Calculated properties

Compound & Symmetry & Case & Method & Result \\
\hline
cubic molybdenum & Im-3m, cubic & interstitial H paired with Cu substituting for Mo, 108-site supercell, 2.79 Å apart, sharing 2 host neighbours, H beside 4 Mo & r2SCAN meta-GGA & change in the relaxation volume on pairing 0.1 Å³; largest displacement of a host atom 0.10 Å; Bader charge of Cu -0.37 e; shortest Cu-Mo distance 2.74 Å; displacement of Cu off the lattice site 0.02 Å; Bader charge of H -0.53 e \\
hexagonal elemental ruthenium & P6_3/mmc, hexagonal & interstitial O paired with Mo substituting for Ru, 96-site supercell, 3.12 Å apart, sharing 2 host neighbours, O beside 4 Ru & r2SCAN meta-GGA & change in the relaxation volume on pairing -0.1 Å³; largest displacement of a host atom 0.38 Å; Bader charge of Mo 0.80 e; shortest Mo-Ru distance 2.62 Å; displacement of Mo off the lattice site 0.03 Å; Bader charge of O -0.96 e \\
Cu & Fm-3m & Mn-B pair (Mn on Cu's site and interstitial B), 108-site supercell, 2.06 Å apart, sharing 4 host neighbours, B beside 5 Cu & r2SCAN meta-GGA & change in the relaxation volume on pairing -0.4 Å³; largest displacement of a host atom 0.27 Å; Bader charge of Mn 0.71 e; shortest Mn-Cu distance 2.50 Å; displacement of Mn off the lattice site 0.12 Å; Bader charge of B -0.37 e \\
cubic ruthenium monoaluminide & Pm-3m, cubic & interstitial O paired with Mn substituting for Al, CsCl type structure, 108-site supercell, 4.50 Å apart, sharing no host neighbours, O beside 2 Al and 3 Ru & r2SCAN meta-GGA & change in the relaxation volume on pairing -0.1 Å³; largest displacement of a host atom 0.32 Å; Bader charge of Mn 0.71 e; shortest Mn-Ru distance 2.55 Å; displacement of Mn off the lattice site 0.02 Å; Bader charge of O -1.42 e \\